DFT results

Calculations on Cd replacing Ga complexed with Mn replacing Ga (Cd_{Ga}–Mn_{Ga}) in wurtzite GaN (most stable configuration of each charge state) with DD-r²SCAN (remark: not checked against measurements) yield a V_rel (q = 0) of 7.7 Å3, a formation energy sensitivity to equibiaxial tensile strain in the (001) plane for the defect with charge 0, ∂E_form/∂ε of -195 meV/%, a minimum ∂E_form/∂ε over orientations, uniaxial tension along [100] with lateral relaxation, charge state 0 of -104 meV/% and a rate of change of the formation energy with uniaxial-stress tensile strain along [100], q = 0, highest value over orientations of -46 meV/%.
With r²SCAN, we obtain for Ba replacing Hf complexed with Ta replacing Hf (Ba_{Hf}–Ta_{Hf}) in m-HfO2 (most stable configuration of each charge state) (remark: the spin is unsure; the pair may not be bound; not checked against measurements) a relaxation volume of the defect with charge -3, electron chemical potential at the VBM of 23.2 Å3 and a relaxation volume ΔV_rel of the -3 charge state, Fermi energy at the conduction band edge of 20.6 Å3.
Calculations on B on C's site next to Si on C's site in 4H-SiC [P63mc] (in its lowest form at each charge) with HSE06 (remark: not checked against measurements) yield a V_rel (q = 0) of 19.1 Å3, a formation energy sensitivity to equibiaxial tensile strain in the (001) plane for the defect with charge 0, ∂E_form/∂ε of -431 meV/%, a minimum ∂E_form/∂ε over orientations, uniaxial tension along [100] with lateral relaxation, charge state 0 of -222 meV/% and a rate of change of the formation energy with uniaxial-stress tensile strain along [100], q = 0, highest value over orientations of -77 meV/%.
Calculations on F replacing O complexed with Zr replacing Si (F_{O}–Zr_{Si}) in low quartz (SiO2) (most stable configuration of each charge state) with r²SCAN (remark: not checked against measurements) yield a relaxation volume of the defect with charge -1, electron chemical potential at the VBM of 31.1 Å3, a relaxation volume ΔV_rel of the -1 charge state, Fermi energy at the conduction band edge of 16.2 Å3, a strain derivative of the defect formation energy, dE_f/dε, for biaxial tension in the (001) plane, q = -1, EF at the VBM of -143 meV/%, a dE_f/dε for uniaxial stress ∥ [100] (ε > 0 in tension, q = -1, EF = E_VBM, min. over orientations) of -115 meV/% and a max. dE_f/dε over orientations (uniaxial stress ∥ [100], tensile ε > 0, q = -1, EF = E_VBM) of 2 meV/%.
With HSE06, we obtain for a Rh interstitial (Rh_{i}) in α-Al2O3 (most stable configuration of each charge state) (remark: not checked against measurements) a relaxation volume of the defect with charge +3, electron chemical potential at the VBM of 18.1 Å3, a relaxation volume ΔV_rel of the +3 charge state, Fermi energy at the conduction band edge of 42.7 Å3, a strain derivative of the defect formation energy, dE_f/dε, for biaxial tension in the (001) plane, q = +3, EF at the VBM of 18 meV/% and a strain derivative of the defect formation energy under uniaxial tension along [100], charge state +3, Fermi level at the VBM of 6 meV/%.
With HSE06, we obtain for interstitial Ga in rhombohedral LaAlO3 [R-3c] (in the lowest form on its migration path) (remark: rough, as the host's stress is far from linear; a rival form or path lies close; not checked against measurements) a relaxation volume of the defect with charge +3, electron chemical potential at the VBM of 21.1 Å3 and a relaxation volume ΔV_rel of the +3 charge state, Fermi energy at the conduction band edge of 16.7 Å3.
Calculations on Te on Si's site next to Zn on Si's site in diamond cubic Si [Fd-3m] (in its lowest form at each charge) with DD-r²SCAN yield a relaxation volume of the defect with charge +1, electron chemical potential at the VBM of 14.6 Å3, a relaxation volume ΔV_rel of the +1 charge state, Fermi energy at the conduction band edge of 11.9 Å3, a minimum dE_f/dε over defect orientations for biaxial tensile strain in the (001) plane, q = +1, EF at the VBM of -142 meV/%, a largest (most positive) strain derivative of the formation energy among defect orientations, (001) biaxial tension, charge state +1, Fermi level at the valence band maximum of -100 meV/%, a dE_f/dε for uniaxial stress ∥ [110] (ε > 0 in tension, q = +1, EF = E_VBM, min. over orientations) of -88 meV/% and a max. dE_f/dε over orientations (uniaxial stress ∥ [110], tensile ε > 0, q = +1, EF = E_VBM) of -25 meV/%.